[HSE06 hybrid DFT] tetragonal Cs2NiBr5 [I4mm]: net magnetic moment μ = 0.12 μ_B/atom
[r2SCAN+SOC] monoclinic ordered Ni5Sn0.5Si0.5 [C2/m]: net magnetic moment μ = 0.30 μ_B/atom
[DFT (PBEsol)] orthorhombic TiCo5 [Cmmm], with the lattice vectors of TiIr5 (remark: doubtful): net magnetic moment μ = 1.10 μ_B/atom
[DFT (PBEsol)] trigonal Co3PtNi2 [P3m1]: net magnetic moment μ = 1.13 μ_B/atom
[HISS] orthorhombic Ca2VO3 [Immm], +0.8% [010] uniaxial strain: net magnetic moment μ = 0.00 μ_B/atom
[DFT-LDA] hexagonal MoRhNi [P63/mmc]: net magnetic moment μ = 0.00 μ_B/atom
[DFT (PBEsol)] Ni3Co2Cu [P-3m1]: net magnetic moment μ = 0.82 μ_B/atom
[rMS-RPBEl] rhombohedral CoPdNi2 [R3m], (0001) in-plane biaxial strain of +1.2%: net magnetic moment μ = 0.91 μ_B/atom
[HSE06 hybrid DFT] orthorhombic PtNi5 [Cmmm], with the lattice vectors of CoNi5: net magnetic moment μ = 0.84 μ_B/atom
[BLYP] hexagonal NiSnO2 [P63/mmc] (remark: not the ground state): net magnetic moment μ = 0.37 μ_B/atom
[HSE03] tetragonal CrRh2Sn [I4/mmm], +1% [110] uniaxial strain: net magnetic moment μ = 0.00 μ_B/atom
[MS-PBEl] tetragonal KTiF2BrCl [I4/mmm]: net magnetic moment μ = 0.17 μ_B/atom
[HSE06 hybrid DFT] tetragonal FeMn4 [I4/m], with the lattice vectors of FeNi4: net magnetic moment μ = 3.46 μ_B/atom
[mBJ] MgNiO2 [Pmmm], -1.5% uniaxial strain along [001]: net magnetic moment μ = 0.00 μ_B/atom
[WC] tetragonal FeCo2AlC [P4/mmm], ε_biax = +2% in the (100) plane, all other strains zero: net magnetic moment μ = 0.23 μ_B/atom
[r2SCAN+rVV10] orthorhombic FeAl [Imma]: net magnetic moment μ = 1.09 μ_B/atom